tetragonal ScTiAl6 [P4/mmm], neutral Sc_Al (next to 8 Al and 4 Ti), 32-atom cell, μi = μi(pure element) / r²SCAN / E_form 0.51 eV
NbCo4Al [F-43m] / HSE12s / density of states N(E) averaged over approximately EF ± 0.4 eV 0.150 states/eV per atom / electron spin polarization in an energy window around EF 15.43 % / maximum atom-resolved spin moment 2.256 Bohr magnetons
tetragonal TaPd [P4/nmm], Zr_Ta, 1/16 substitution / MS1 / density of states N(E) averaged over approximately EF ± 0.4 eV 0.511 states/eV per atom
MoSi2-type Ti2Pd [I4/mmm], Al_Ti, 1/18 substitution / PBEsol / substitutional energy -0.43 eV
CoNi2, film, in (001) orientation,, thickness ≈ 12 Å, indexed as {111} in the underlying cubic cell, Fe substituted for the outermost Ni / PBEsol / work function Φ 5.32 eV
LaYInGa, film, in (110) orientation,, around 8 Å in thickness / PBEsol / lattice parameter a 5.261 Å / cell length b 7.440 Å / average distance from each atom to its closest neighbor 3.126 Å / thickness between the outermost atoms 5.779 Å
Ba3LaRu2O9 [P63/mmc], Re substituting for Ru, 1 in 4 / r²SCAN (remark: doubtful) / lattice parameter a 5.968 Å / unit-cell edge length c 14.95 Å / mean dopant–neighbour distance over the 6 closest atoms 1.954 Å / relative change in volume per atom 0.491 %
monoclinic ordered Pt5In0.5Ga2.5 [P2/m] / r²SCAN / shear sound speed (polycrystalline) 1.747 km/s / elastic Debye temperature θD 236.4 K
monoclinic ordered In0.5Ga0.5S0.75Se0.25 [Cm], 2D slab, 1-layer / HSE06@PBE (remark: doubtful) / EA 3.97 eV
tetragonal Tl2SeBr6 [I4/m], (101) facet, t_film = 5.9 Å / r²SCAN+rVV10 (remark: doubtful: it includes the strain energy of another functional's geometry) / surface energy γ 0.14 J m-2
orthorhombic CuTiZrS4 [Imma], neutral Va_Cu, 28-atom cell, μi = μi(pure element) / WC (remark: doubtful: it includes the strain energy of another functional's geometry) / E_form 0.13 eV
cubic CoCuAl2 [Fm-3m], (110) facet, t_film = 10.2 Å / HSE06 / work function Φ 4.79 eV
PtS2 [P63mc], sheet, 2 layers / PET-OMat-S+D3(BJ) (machine-learned potential) / cleavage energy Ecl 0.52 J m-2
tetragonal FePt4 [I4/m] / HISS / computed bandgap energy 0.00 eV
trigonal SrPbTeO6 [P312], neutral H_i, 27-atom cell, μi = μi(pure element) / AM05 (remark: doubtful: it includes the strain energy of another functional's geometry) / E_form -0.16 eV
tetragonal Sc3Ir2Zn [P4/mmm], (101) facet, t_film = 12.1 Å / HSE06 / density of states N(E) averaged over approximately EF ± 0.2 eV 0.418 states/eV per atom